Simulation summary

SCAN+rVV10 gives the tetragonal Cu₈As (110) surface (#139) (10.8 Å thick) a density of states within about 0.2 eV of the Fermi level of 0.319 states/eV per atom.

HSE06 hybrid DFT predicts that tetragonal CoGaGe (#129) has a calculated band gap of 0.00 eV.